amorphous 1:4:1 indium-gallium-zinc oxide, Ga atom (neighbours O at 1.84, 1.86 and 1.86 Å; nearest metal Ga at 2.90 Å; 1.81 Å from the defect) with the most spin in its sphere at an O vacancy (charge +1; the missing O was bonded to 1 In and 2 Ga; nearest metals Ga at 1.5 Å, Ga at 1.8 Å, In at 2.2 Å, Ga at 3.4 Å and In at 3.4 Å) / LAK on r²SCAN geometries (remark: a learned potential made the glass; this form is never the stable one in HSE06) / s-projected atomic spin population (PAW sphere): 0.048 electrons / on-site p spin magnetisation within the PAW radius: 0.077 electrons / on-site d spin population (PAW sphere): 0.017 electrons
a-InGaZnO₄ at a low density of 5.53 g/cm³, O atom (neighbours Ga at 1.85 Å (which has 4 O), Zn at 1.86 Å (2 O), Ga at 1.87 Å (4 O); 3.16 Å from the defect) at an O vacancy (charge +1; the missing O was bonded to 2 Ga and 2 Zn; nearest metals Zn at 1.8 Å, Ga at 2.1 Å, Ga at 2.4 Å, Zn at 2.6 Å and Ga at 3.1 Å) / HSE06 on r²SCAN geometries (remark: a learned potential made the glass; this form is never the stable one in HSE06) / s-projected atomic spin population (PAW sphere): 0.009 electrons / on-site p spin magnetisation within the PAW radius: 0.092 electrons
a-InZnO (In:Zn = 1:5), O atom (neighbours Zn at 1.95 Å (which has 4 O), Zn at 1.98 Å (4 O), Zn at 2.02 Å (4 O), Zn at 2.03 Å (4 O); 2.31 Å from the defect) at interstitial H (charge 0; as H on metal; nearest metals Zn at 1.7 Å, Zn at 1.7 Å, Zn at 2.4 Å, Zn at 2.7 Å and Zn at 2.8 Å) / HSE06 on r²SCAN geometries (remark: a learned potential made the glass; this form is never the stable one in HSE06) / s-projected atomic spin population (PAW sphere): 0.007 electrons / on-site p spin magnetisation within the PAW radius: 0.163 electrons
amorphous 1:2:1 indium-gallium-zinc oxide, O atom (neighbours Ga at 1.81 Å (which has 3 O), In at 2.09 Å (6 O), In at 2.09 Å (5 O); 2.91 Å from the defect) at an O vacancy (charge +1; the missing O was bonded to 1 In, 1 Ga and 1 Zn; nearest metals Ga at 1.9 Å, In at 2.1 Å, Zn at 2.1 Å, Zn at 3.4 Å and Ga at 3.5 Å) / HSE06 on r²SCAN geometries (remark: a learned potential made the glass; this form is never the stable one in HSE06) / s-projected atomic spin population (PAW sphere): 0.003 electrons / on-site p spin magnetisation within the PAW radius: 0.033 electrons
a-GaZnO (Ga:Zn = 1:2), Zn atom (neighbours O at 1.90, 1.91, 2.04 and 2.06 Å; nearest metal Zn at 2.65 Å; 3.97 Å from the defect) at an O vacancy holding one H (charge 0; as H on metal; the missing O was bonded to 2 Ga and 2 Zn; nearest metals Ga at 1.8 Å, Zn at 2.6 Å, Zn at 2.8 Å, Zn at 3.3 Å and Ga at 3.4 Å) / r2SCAN (remark: a learned potential made the glass; this form is never the stable one in HSE06) / s-projected atomic spin population (PAW sphere): 0.001 electrons / on-site p spin magnetisation within the PAW radius: 0.001 electrons / on-site d spin population (PAW sphere): 0.002 electrons
a-GaZnO (Ga:Zn = 2:1), H atom (neighbours Ga at 1.66 Å (which has 3 O), Zn at 1.80 Å (3 O); nearest O at 2.51 and 2.71 Å) at an O vacancy holding one H (charge 0; as H on metal; the missing O was bonded to 2 Ga and 1 Zn; nearest metals Ga at 1.7 Å, Ga at 2.1 Å, Zn at 2.2 Å, Ga at 3.1 Å and Ga at 3.3 Å) / r2SCAN (remark: a learned potential made the glass; it may ionize in a larger cell; this form is never the stable one in HSE06) / s-projected atomic spin population (PAW sphere): 0.013 electrons
a-GaZnO (Ga:Zn = 5:1), Ga atom (neighbours O at 1.81, 1.86 and 1.87 Å; H at 1.65 Å; nearest metal Ga at 2.72 Å; 1.65 Å from the defect) at an O vacancy holding one H (charge 0; as H on metal; the missing O was bonded to 2 Ga and 1 Zn; nearest metals Ga at 1.8 Å, Zn at 2.0 Å, Ga at 2.2 Å, Ga at 2.6 Å and Ga at 2.8 Å) / LAK on r²SCAN geometries (remark: a learned potential made the glass; this form is never the stable one in HSE06) / s-projected atomic spin population (PAW sphere): 0.003 electrons / on-site p spin magnetisation within the PAW radius: 0.016 electrons / on-site d spin population (PAW sphere): 0.004 electrons
amorphous In-Zn oxide (In:Zn = 1:2), In atom (neighbours O at 2.11, 2.15, 2.17, 2.19 and 2.20 Å; H at 2.39 Å; nearest metal In at 3.28 Å; 2.39 Å from the defect) at interstitial H (charge 0; as H on metal; nearest metals Zn at 1.7 Å, In at 2.4 Å, Zn at 2.8 Å, In at 2.9 Å and Zn at 3.1 Å) / LAK on r²SCAN geometries (remark: a learned potential made the glass; the structure isn't a minimum in HSE06; this form is never the stable one in HSE06) / s-projected atomic spin population (PAW sphere): -0.003 electrons / on-site p spin magnetisation within the PAW radius: 0.000 electrons / on-site d spin population (PAW sphere): 0.005 electrons
a-GaZnO (Ga:Zn = 1:1), O atom (neighbours Ga at 1.85 Å (which has 4 O), Ga at 1.87 Å (3 O), Ga at 2.00 Å (5 O); 2.74 Å from the defect) at an O vacancy (charge +1; the missing O was bonded to 3 Ga; nearest metals Ga at 1.6 Å, Ga at 1.9 Å, Ga at 2.7 Å, Zn at 3.2 Å and Zn at 3.2 Å) / LAK on r²SCAN geometries (remark: a learned potential made the glass; this form is never the stable one in HSE06) / s-projected atomic spin population (PAW sphere): 0.007 electrons / on-site p spin magnetisation within the PAW radius: 0.083 electrons
amorphous In-Ga-Zn oxide (In:Ga:Zn = 1:3:6), O atom (neighbours Ga at 1.84 Å (which has 4 O), Ga at 1.84 Å (4 O), Zn at 1.96 Å (3 O); 3.66 Å from the defect) at an O vacancy holding one H (charge 0; as H on metal; the missing O was bonded to 4 Zn; nearest metals Zn at 2.0 Å, Zn at 2.0 Å, Zn at 2.0 Å, Zn at 2.2 Å and Zn at 3.2 Å) / HSE06 on r²SCAN geometries (remark: a learned potential made the glass; it may ionize in a larger cell; this form is never the stable one in HSE06) / s-projected atomic spin population (PAW sphere): 0.005 electrons / on-site p spin magnetisation within the PAW radius: 0.031 electrons
amorphous 2:3:1 indium-gallium-zinc oxide, In atom (neighbours O at 2.10, 2.16, 2.20 and 2.32 Å; nearest metal Ga at 3.02 Å; 2.14 Å from the defect) with the most spin in its sphere at an O vacancy (charge +1; the missing O was bonded to 1 In, 1 Ga and 1 Zn; nearest metals Ga at 1.7 Å, Zn at 2.0 Å, In at 2.1 Å, In at 3.2 Å and Zn at 3.5 Å) / HSE06 on r²SCAN geometries (remark: a learned potential made the glass; this form is never the stable one in HSE06) / s-projected atomic spin population (PAW sphere): 0.201 electrons / on-site p spin magnetisation within the PAW radius: 0.099 electrons / on-site d spin population (PAW sphere): 0.004 electrons
a-InGaO (In:Ga = 1:1), In atom (neighbours O at 2.07, 2.13, 2.14 and 2.26 Å; nearest metal Ga at 2.93 Å; 1.91 Å from the defect) at an O vacancy (charge +1; the missing O was bonded to 2 In and 1 Ga; nearest metals Ga at 1.7 Å, In at 1.9 Å, In at 2.7 Å, Ga at 3.1 Å and Ga at 3.3 Å) / r2SCAN (remark: a learned potential made the glass; this form is never the stable one in HSE06) / s-projected atomic spin population (PAW sphere): 0.053 electrons / on-site p spin magnetisation within the PAW radius: 0.052 electrons / on-site d spin population (PAW sphere): 0.013 electrons
a-InZnO (In:Zn = 1:1), O atom (neighbours Zn at 1.97 Å (which has 3 O), Zn at 2.03 Å (4 O), In at 2.13 Å (5 O), In at 2.22 Å (6 O); 2.93 Å from the defect) at an O vacancy (charge +1; the missing O was bonded to 1 In and 2 Zn; nearest metals Zn at 1.7 Å, Zn at 1.9 Å, In at 2.1 Å, Zn at 3.4 Å and Zn at 3.5 Å) / HSE06 on r²SCAN geometries (remark: a learned potential made the glass; this form is never the stable one in HSE06) / s-projected atomic spin population (PAW sphere): 0.003 electrons / on-site p spin magnetisation within the PAW radius: 0.039 electrons
amorphous 3:2:1 indium-gallium-zinc oxide, Ga atom (neighbours O at 1.82, 1.87 and 1.94 Å; nearest metal Zn at 2.80 Å; 2.2 Å from the defect) with the most spin in its sphere at an O vacancy (charge +1; the missing O was bonded to 1 In and 2 Ga; nearest metals In at 2.1 Å, Ga at 2.2 Å, Ga at 2.4 Å, Ga at 3.2 Å and In at 3.8 Å) / HSE06 on r²SCAN geometries (remark: a learned potential made the glass; this form is never the stable one in HSE06) / s-projected atomic spin population (PAW sphere): 0.168 electrons / on-site p spin magnetisation within the PAW radius: 0.131 electrons / on-site d spin population (PAW sphere): 0.001 electrons
amorphous 5:1:6 indium-gallium-zinc oxide, In atom (neighbours O at 2.07, 2.07, 2.13, 2.20 and 2.31 Å; nearest metal Ga at 3.21 Å; 3.05 Å from the defect) at interstitial H (charge 0; as H on metal; nearest metals Zn at 1.7 Å, Zn at 1.8 Å, Ga at 2.9 Å, In at 3.0 Å and Zn at 3.1 Å) / LAK on r²SCAN geometries (remark: a learned potential made the glass; the structure isn't a minimum in HSE06; this form is never the stable one in HSE06) / s-projected atomic spin population (PAW sphere): -0.002 electrons / on-site p spin magnetisation within the PAW radius: -0.002 electrons / on-site d spin population (PAW sphere): 0.000 electrons
amorphous 1:1:2 indium-gallium-zinc oxide, H atom (neighbours Zn at 1.68 Å (which has 3 O), In at 1.88 Å (5 O); nearest O at 2.73 and 2.77 Å) at an O vacancy holding one H (charge 0; as H on metal; the missing O was bonded to 3 In and 1 Zn; nearest metals Zn at 1.9 Å, In at 2.2 Å, In at 2.8 Å, In at 3.4 Å and Zn at 3.8 Å) / r2SCAN (remark: a learned potential made the glass; this form is never the stable one in HSE06) / s-projected atomic spin population (PAW sphere): 0.003 electrons